DFT results

With DFT (r2SCAN), we obtain for Pt in place of Ti at the interface of Ti5Si3(10-11) on Si(001) (1.69×10¹⁴ per cm²) (remark: another sort of site lies lower; a nearly equal site gives another shift; the contact is strongly strained; an idealized interface; this method failed its lab check) an energy for Ti-site substitution in the Ti$_5$Si$_3$ interior with respect to the main interfacial site of 0.03 eV. With hybrid DFT (HSE06), we obtain for P substituting for As at the In$_{0.25}$Ga$_{0.75}$As/GaAs(001) heterointerface (1.56×10¹⁴ cm⁻²) an energy for As-site substitution in the GaAs interior with respect to the main interfacial site of 0.01 eV, an impurity energy on the As sublattice in the fourth atomic plane of GaAs, referenced to the principal interfacial site of 0.01 eV, a ΔE vs. main interface site (As site, In$_{0.25}$Ga$_{0.75}$As atomic layer 1) of 0.00 eV and an energy for As-site substitution in the In$_{0.25}$Ga$_{0.75}$As interior with respect to the main interfacial site of 0.00 eV. With DFT (r2SCAN), we obtain for WSi$_2$(110)/Si(001) interface with C substituted for Si (1.12×10¹⁴ cm⁻²) (remark: another sort of site lies lower; an idealized interface; this method failed its lab check) an energy change on moving the impurity from the main interface site to a substitutional site in the silicon interior of 0.74 eV, a relative energy (Si site in the 7th atomic layer of Si vs. main interface site) of 0.68 eV, an energy difference ΔE (substitutional site in the 3rd Si atomic plane minus main interfacial site) of 0.00 eV, an energy at the substitutional site in the second Si atomic layer relative to the main interface site of 0.39 eV, a relative energy E$_{rel}$ on a lattice site in the 1st atomic plane of Si (main interface site taken as zero) of 1.03 eV and an interfacial interstitial energy relative to the main interface site of -0.70 eV. Calculations on NiSi(010)/Si(001) interface with Al substituted for Si (1.69×10¹⁴ cm⁻²) with hybrid DFT (HSE06) (remark: an idealized interface; the same calculation in r2SCAN failed its lab check) yield an energy change on moving the impurity from the main interface site to a substitutional site in the silicon interior of 1.78 eV, an energy difference ΔE (substitutional site in the 3rd Si atomic plane minus main interfacial site) of 1.30 eV, an energy at the Si site in the second atomic layer of NiSi relative to the main interface site of 0.05 eV, a solute energy measured from the principal interface site (substitutional for Si, third NiSi atomic plane) of 0.00 eV and an energy for Si-site substitution in the NiSi interior with respect to the main interfacial site of 0.20 eV. Calculations on Pt(001) contact on GaAs(001) with Ga replaced by Mg at the interface (1.56×10¹⁴ cm⁻²) with hybrid DFT (HSE06) (remark: an idealized interface; the same calculation in r2SCAN failed its lab check on Si and Ge) yield an energy for Ga-site substitution in the GaAs interior with respect to the main interfacial site of 0.74 eV and a solute energy measured from the principal interface site (substitutional for Ga, third GaAs atomic plane) of 0.00 eV. Calculations on La_Ni substitutional defect at the NiSi$_{0.5}$Ge$_{0.5}$(10$\bar{1}$)/Si$_{0.5}$Ge$_{0.5}$(111) heterointerface (1.88×10¹⁴ cm⁻²) with hybrid DFT (HSE06) (remark: another sort of site lies lower; a lone dopant may differ; an idealized interface; the same calculation in r2SCAN failed its lab check) yield an energy at the Ni site in the second atomic layer of NiSi$_{0.5}$Ge$_{0.5}$ relative to the main interface site of 0.00 eV and an energy for Ni-site substitution in the NiSi$_{0.5}$Ge$_{0.5}$ interior with respect to the main interfacial site of 3.41 eV. With DFT (r2SCAN), we obtain for PdGe(001)/Ge(111) interface with C substituted for Ge (1.2×10¹⁴ cm⁻²) (remark: another sort of site lies lower; an idealized interface; this method failed its lab check) an energy change on moving the impurity from the main interface site to a substitutional site in the germanium interior of 0.56 eV, an energy change on moving the solute from the main interface site to a substitutional site in the 6th Ge atomic layer of 0.52 eV, an energy difference ΔE (substitutional site in the 3rd Ge atomic plane minus main interfacial site) of 0.31 eV, an energy at the substitutional site in the second Ge atomic layer relative to the main interface site of 0.12 eV, a relative energy E$_{rel}$ on a lattice site in the 1st atomic plane of Ge (main interface site taken as zero) of 0.00 eV and an energy for Ge-site substitution in the PdGe interior with respect to the main interfacial site of 2.03 eV. With DFT (r2SCAN), we obtain for Er$_3$Si$_5$(11$\bar{2}$1)/Si(001) interface with Ge substituted for Si (1.69×10¹⁴ cm⁻²) (remark: an idealized interface; this method failed its lab check) an energy change on moving the impurity from the main interface site to a substitutional site in the silicon interior of 0.24 eV, a relative energy (Si site in the 7th atomic layer of Si vs. main interface site) of 0.23 eV, an energy difference ΔE (substitutional site in the 3rd Si atomic plane minus main interfacial site) of 0.21 eV, a relative energy E$_{rel}$ on a lattice site in the 1st atomic plane of Si (main interface site taken as zero) of 0.01 eV, a ΔE vs. main interface site (Si site, Er$_3$Si$_5$ atomic layer 1) of 0.03 eV and a solute energy measured from the principal interface site (substitutional for Si, third Er$_3$Si$_5$ atomic plane) of 0.00 eV. With hybrid DFT (HSE06), we obtain for Si(110)/CoSi$_2$(110) heterointerface with As atoms occupying Si sites (1.59×10¹⁴ cm⁻²) (remark: the contact is strongly strained; an idealized interface; the same calculation in r2SCAN failed its lab check) an energy change on moving the impurity from the main interface site to a substitutional site in the silicon interior of 0.68 eV, an energy difference ΔE (substitutional site in the 3rd Si atomic plane minus main interfacial site) of 0.40 eV, a relative energy E$_{rel}$ on a lattice site in the 1st atomic plane of Si (main interface site taken as zero) of 0.00 eV and an energy for Si-site substitution in the CoSi$_2$ interior with respect to the main interfacial site of 0.58 eV. Calculations on interstitial F at the SiO$_2$/Si(111) interface, abrupt model (1.95×10¹⁴ cm⁻²) with hybrid DFT (HSE06) (remark: another sort of site lies lower; energies inside the insulator are largely the cost of charging the slab; an idealized interface; this method failed its lab check) yield an energy of an interstitial in bulk Si relative to the main interface site of 1.20 eV, an interfacial interstitial energy relative to the main interface site of 0.00 eV and an E(X_O, interface) − E(X, main interface site) of -0.80 eV. With DFT (r2SCAN), we obtain for Pb_Ge at the GaAs/Ge(001) heterointerface (1.55×10¹⁴ cm⁻²) an energy change on moving the impurity from the main interface site to a substitutional site in the germanium interior of 0.24 eV, a relative energy (Ge site in the 7th atomic layer of Ge vs. main interface site) of 0.24 eV, an energy difference ΔE (substitutional site in the 3rd Ge atomic plane minus main interfacial site) of 0.21 eV, an energy at the substitutional site in the second Ge atomic layer relative to the main interface site of 0.34 eV and a relative energy E$_{rel}$ on a lattice site in the 1st atomic plane of Ge (main interface site taken as zero) of 0.00 eV. With hybrid DFT (HSE06), we obtain for In substituting for Ga at the As-terminated ErAs(001)/GaAs(001) interface (1.56×10¹⁴ cm⁻²) (remark: an idealized interface; the same calculation in r2SCAN failed its lab check on Si and Ge) an energy for Ga-site substitution in the GaAs interior with respect to the main interfacial site of 0.20 eV, an impurity energy on the Ga sublattice in the fourth atomic plane of GaAs, referenced to the principal interfacial site of 0.00 eV and an energy at the Ga site in the second atomic layer of GaAs relative to the main interface site of 0.08 eV. With hybrid DFT (HSE06), we obtain for As in place of Si at the interface of TiSi(111) on Si(001) (1.12×10¹⁴ per cm²) (remark: an idealized interface; the same calculation in r2SCAN failed its lab check) an energy change on moving the impurity from the main interface site to a substitutional site in the silicon interior of 0.95 eV, an energy difference ΔE (substitutional site in the 3rd Si atomic plane minus main interfacial site) of 0.35 eV, an energy at the Si site in the second atomic layer of TiSi relative to the main interface site of 0.00 eV and an energy for Si-site substitution in the TiSi interior with respect to the main interfacial site of 0.63 eV. With DFT (r2SCAN), we obtain for Zr_Ti at the C49-TiSi$_2$(010)/Si(001) interface (1.69×10¹⁴ cm⁻²) (remark: the contact is strongly strained; an idealized interface; this method failed its lab check) an energy of an interstitial in bulk Si relative to the main interface site of 4.01 eV, a substitutional impurity energy on the Ti site in the second atomic layer of C49-TiSi$_2$, relative to the main interface site of 0.00 eV and an E$_{bulk}$ − E$_{interface}$ for a substitutional dopant on the Ti site of C49-TiSi$_2$, with E$_{interface}$ taken at the main interface site of 0.48 eV. With DFT (r2SCAN), we obtain for P in place of Ge or Si at the interface of SiO2 on Si0.75Ge0.25(001) (1.66×10¹⁴ per cm²) (remark: a nearly equal site gives another shift; energies inside the oxide are probably several eV too high; an idealized interface; this method failed its lab check) a ΔE vs. main interface site (Si site, Si$_{0.75}$Ge$_{0.25}$ atomic layer 1) of 2.07 eV, an energy for Si-site substitution in the SiO$_2$ interior with respect to the main interfacial site of 4.53 eV and an energy for O-site substitution in the SiO$_2$ interior with respect to the main interfacial site of 1.03 eV. With hybrid DFT (HSE06), we obtain for Be in place of Ge or Si at the interface of Ge on Si(110) (1.59×10¹⁴ per cm²) an energy change on moving the impurity from the main interface site to a substitutional site in the silicon interior of 1.21 eV, an energy at the substitutional site in the second Ge atomic layer relative to the main interface site of 0.00 eV and an energy change on moving the impurity from the main interface site to a substitutional site in the germanium interior of -0.17 eV. With hybrid DFT (HSE06), we obtain for C substituting for Ge or Si at the SiO$_2$/Si$_{0.5}$Ge$_{0.5}$(001) interface (1.62×10¹⁴ cm⁻²) (remark: energies inside the oxide are probably several eV too high; an idealized interface; this method failed its lab check) an energy for Si-site substitution in the Si$_{0.5}$Ge$_{0.5}$ interior with respect to the main interfacial site of 0.96 eV, an energy at the Ge site in the second atomic layer of Si$_{0.5}$Ge$_{0.5}$ relative to the main interface site of 0.00 eV and an energy for Si-site substitution in the SiO$_2$ interior with respect to the main interfacial site of 5.05 eV. With DFT (r2SCAN), we obtain for Be in place of Ga or In at the interface of In0.5Ga0.5As on InP(001) (1.43×10¹⁴ per cm²) an energy for In-site substitution in the InP interior with respect to the main interfacial site of 0.25 eV, a relative energy ΔE (substituting for In in InP atomic layer 7, main interface site = 0) of 0.24 eV, a solute energy measured from the principal interface site (substitutional for In, third InP atomic plane) of 0.14 eV, a ΔE vs. main interface site (In site, InP atomic layer 1) of 0.05 eV, an energy at the In site in the second atomic layer of In$_{0.5}$Ga$_{0.5}$As relative to the main interface site of 0.10 eV and an energy at the Ga site in the second atomic layer of In$_{0.5}$Ga$_{0.5}$As relative to the main interface site of 0.00 eV. With DFT (r2SCAN), we obtain for Ge in place of Si at the interface of Sc3Si5(11-20) on Si(001) (1.12×10¹⁴ per cm²) (remark: an idealized interface; this method failed its lab check) an energy for Si-site substitution in the Sc$_3$Si$_5$ interior with respect to the main interfacial site of 0.16 eV. Calculations on P in place of Ge at the interface of PtGe2(100) on Ge(001) (1.55×10¹⁴ per cm²) with hybrid DFT (HSE06) (remark: the contact is strongly strained; a lone dopant may differ; an idealized interface; the same calculation in r2SCAN failed its lab check) yield an energy change on moving the impurity from the main interface site to a substitutional site in the germanium interior of 1.17 eV, an energy difference ΔE (substitutional site in the 3rd Ge atomic plane minus main interfacial site) of 0.49 eV, a ΔE vs. main interface site (Ge site, PtGe$_2$ atomic layer 1) of 0.00 eV and an energy for Ge-site substitution in the PtGe$_2$ interior with respect to the main interfacial site of 0.24 eV. With DFT (r2SCAN), we obtain for In in place of Si at the interface of Ti5Si3(10-11) on Si(001) (1.69×10¹⁴ per cm²) (remark: another sort of site lies lower; the contact is strongly strained; an idealized interface; this method failed its lab check) an energy for Si-site substitution in the Ti$_5$Si$_3$ interior with respect to the main interfacial site of 2.37 eV. Calculations on S in place of Si at the interface of Er3Si5(0001) on Si(111) (1.3×10¹⁴ per cm²) with DFT (r2SCAN) (remark: a lone dopant may differ; an idealized interface; this method failed its lab check) yield an energy of an interstitial in bulk Si relative to the main interface site of 2.10 eV, an energy change on moving the impurity from the main interface site to a substitutional site in the silicon interior of 2.08 eV, an energy change on moving the solute from the main interface site to a substitutional site in the 6th Si atomic layer of 2.05 eV, an energy difference ΔE (substitutional site in the 3rd Si atomic plane minus main interfacial site) of 1.87 eV, a relative energy E$_{rel}$ on a lattice site in the 1st atomic plane of Si (main interface site taken as zero) of 0.90 eV and an energy at the Si site in the second atomic layer of Er$_3$Si$_5$ relative to the main interface site of 0.00 eV. Calculations on Li as an interstitial at the interface of GaAs on Ge(001) (1.55×10¹⁴ per cm²) with hybrid DFT (HSE06) yield an energy of an interstitial in bulk Ge relative to the main interface site of 0.11 eV, an interfacial interstitial energy relative to the main interface site of 0.00 eV and an interstitial site energy in the bulk-like region of GaAs, referenced to the main interfacial site of 0.27 eV. With hybrid DFT (HSE06), we obtain for N in place of Si at the interface of NiSi(001) on Si(001) (1.12×10¹⁴ per cm²) (remark: another sort of site lies lower; a nearly equal site gives another shift; the contact is strongly strained; this method puts another site lower; an idealized interface; the same calculation in r2SCAN failed its lab check) an energy difference ΔE (substitutional site in the 3rd Si atomic plane minus main interfacial site) of 1.16 eV, an interfacial interstitial energy relative to the main interface site of -0.41 eV, a relative energy E$_{rel}$ on a lattice site in the 1st atomic plane of Si (main interface site taken as zero) of -0.10 eV and an energy for Si-site substitution in the NiSi interior with respect to the main interfacial site of 4.42 eV.